Compound, Symmetry, Case, Theory, Remark, Result
amorphous indium gallium zinc oxide with an atomic ratio of In:Ga:Zn = 3:1:1, -, "O atom (neighbours Ga at 1.84 Å (which has 4 O), Zn at 2.04 Å (5 O), Zn at 2.17 Å (4 O), In at 2.22 Å (4 O); 2.71 Å from the defect) at an O vacancy (charge 0; the missing O was bonded to 2 In and 2 Zn; nearest metals In at 1.6 Å, In at 1.8 Å, Zn at 2.3 Å, Zn at 2.5 Å and Zn at 3.2 Å)", r2SCAN ΔSCF, not checked against measurements; a learned potential made the glass; includes a lasting rearrangement of the glass, core-level O 1s binding-energy shift (relative to its element's mean in the defect-free film) 0.07 eV
"TiN(111), with a full layer of NH in the places of the next N", -, "O atom (bonded to C, and to Ti of the surface; accepting an H bond from O) of intact adsorbed hexafluoroacetylacetone (enol), coverage 1.08 per nm²", r2SCAN ΔSCF on r2SCAN+rVV10 geometries, not checked against measurements; an idealized termination; a bond of the surface opens, "core-level O 1s binding-energy shift (relative to O bonded to C in gaseous Hhfac, after adding the adsorbate-free surface's work function) -4.86 eV; initial-state part of the O 1s shift (relative to O bonded to C in gaseous Hhfac, after adding the adsorbate-free surface's work function) -2.76 eV; final-state (screening) part of the O 1s shift (relative to O bonded to C in gaseous Hhfac, after adding the adsorbate-free surface's work function) -2.10 eV"
a-HfO₂ between two TiN(001) contacts, -, O atom (bonded to 2 Hf at 1.90 to 1.97 Å with an angle of 132°; 2.3 Å from the defect's centre; 2.3 Å into the amorphous HfO2 from the electrode's outer plane) at a Ti vacancy (in the electrode's outer plane) in a stack, LAK ΔSCF on r2SCAN geometries, "atoms' shifts narrowly missed their lab check; one small model of the interface; the stack has a lower, rebuilt form; the shift's zero is unsure by a few tenths of an eV", core-level O 1s binding-energy shift (relative to the mean line 3 to 5.5 Å from the metal in the amorphous HfO2 without the defect) -1.31 eV
"bare Ge(100), with buckled dimers (p(2×2))", -, "O atom (bonded to C, and to Ge of the surface; accepting an H bond from O) of intact adsorbed hexafluoroacetylacetone (enol), coverage 0.78 per nm²", r2SCAN ΔSCF on r2SCAN+rVV10 geometries, not checked against measurements, core-level O 1s binding-energy shift (relative to O bonded to C in gaseous Hhfac) -2.37 eV; initial-state part of the O 1s shift (relative to O bonded to C in gaseous Hhfac) -0.27 eV; final-state (screening) part of the O 1s shift (relative to O bonded to C in gaseous Hhfac) -2.10 eV
(101) face of alpha-cristobalite SiO₂ with 2.4 O-bound trimethylsilyl groups and 2.4 OH groups per square nanometre, -, "O atom (in a molecule with no bond to the surface; bonded to C and Hf) of intact adsorbed Hf(MeCp)2Me(OMe), adsorption density 0.61 nm⁻²", PBEsol ΔSCF on r2SCAN+rVV10 geometries, not checked against measurements; one of several forms of this termination, core-level O 1s binding-energy shift (relative to O bonded to C and Hf in gaseous Hf(MeCp)2Me(OMe)) -1.01 eV
SiO₂/Si₀.₅Ge₀.₅(001) stack with the Si₀.₅Ge₀.₅ coherently strained to silicon, -, "O atom (bonded to 2 Si at 1.61 to 1.67 Å with an angle of 131°; 3.1 Å from the defect's centre; 1.5 Å into the amorphous SiO2 from the interface) at a Si dangling bond (backed by two Si and one Ge, a centre of the Pb family) (charge -1; 0.7 Å into the Si0.5Ge0.5 from the interface) in a stack", HSE06 ΔSCF, atoms' shifts narrowly missed their lab check; one small model of the interface; the alloy is an ordered stand-in, core-level O 1s binding-energy shift (relative to the same atom without the defect) -0.67 eV
silicon (100) surface in the 2×1 reconstruction with one hydrogen atom bonded to each dimer atom, -, "O atom (in C5H7CuO2; bonded to C and Cu; one of 2 alike) of the adsorbed product of the step Si-H* + Cu(acac)2 → Si-Cu(acac)* + Hacac, adsorption density 0.85 nm⁻²", HSE06 ΔSCF on r2SCAN+rVV10 geometries, not checked against measurements; the product may have lower forms, core-level O 1s binding-energy shift (relative to O bonded to 2 H in gaseous H2O) -4.29 eV
Si2N2O, Cmc21, "Sc on Si's site, charge -1, atom: O with 1 Si at 1.59 Å and 1 Sc at 1.91 Å, 1.9 Å from the defect", HSE06 ΔSCF on r2SCAN geometries, such values missed their lab check, core-level O 1s binding-energy shift (relative to the perfect crystal) -2.22 eV
film of Hf₀.₅Zr₀.₅O₂ on SiO₂-covered Si(001), -, O atom (bonded to 2 Si at 1.60 to 1.62 Å with an angle of 131°; 5.0 Å from the defect's centre; 2.5 Å into the amorphous SiO2 from the SiO2/Hf0.5Zr0.5O2 interface nearest the channel's lower face) at an O vacancy (charge +2; 0.9 Å into the amorphous Hf0.5Zr0.5O2 from the SiO2/Hf0.5Zr0.5O2 interface nearest the channel's lower face) in a stack, r2SCAN ΔSCF on HSE06 geometries, atoms' shifts narrowly missed their lab check; one small model of the interface; includes a wider rearrangement of the stack; atoms move off their sites, core-level O 1s binding-energy shift (relative to the mean line inside the amorphous SiO2 on the channel's upper face without the defect) -0.01 eV
bare Pt(111) surface, -, "O atom (bonded to C, and to Pt of the surface; accepting an H bond from O) of intact adsorbed hexafluoroacetylacetone (enol), adsorption density 0.94 nm⁻²", r2SCAN ΔSCF on r2SCAN+rVV10 geometries, not checked against measurements, "core-level O 1s binding-energy shift (relative to O bonded to C in gaseous Hhfac, after adding the adsorbate-free surface's work function) -2.90 eV; initial-state part of the O 1s shift (relative to O bonded to C in gaseous Hhfac, after adding the adsorbate-free surface's work function) 0.28 eV; final-state (screening) part of the O 1s shift (relative to O bonded to C in gaseous Hhfac, after adding the adsorbate-free surface's work function) -3.18 eV"
baddeleyite-type HfO₂, -, "complex formed by a Zr-on-Hf substitution and a Zr-on-Hf substitution, charge 0, atom: O with 2 Zr at 2.15 to 2.25 Å and 2 Hf at 2.16 to 2.23 Å, 2.2 Å from the defect", r2SCAN ΔSCF, such values missed their lab check, core-level O 1s binding-energy shift (relative to the same site in the perfect crystal) -0.02 eV; core-level O 1s binding-energy shift (relative to the mean over O's sites in the perfect crystal) 0.22 eV; initial-state part of the O 1s shift (relative to the same site in the perfect crystal) 0.04 eV; final-state (screening) part of the O 1s shift (relative to the same site in the perfect crystal) -0.06 eV
monoclinic Ga₂O₃, -, "complex formed by a Zn-on-Ga substitution and a Ti-on-Ga substitution, charge 0, on the Ga site with 6 O at 1.94 to 2.07 Å, atom: O with 1 Ti at 1.82 Å, 1 Ga at 1.85 Å and 1 Zn at 2.14 Å, 1.8 Å from the defect", r2SCAN ΔSCF, such values missed their lab check, core-level O 1s binding-energy shift (relative to the same site in the perfect crystal) 0.12 eV; core-level O 1s binding-energy shift (relative to the mean over O's sites in the perfect crystal) -0.10 eV; initial-state part of the O 1s shift (relative to the same site in the perfect crystal) 0.46 eV; final-state (screening) part of the O 1s shift (relative to the same site in the perfect crystal) -0.34 eV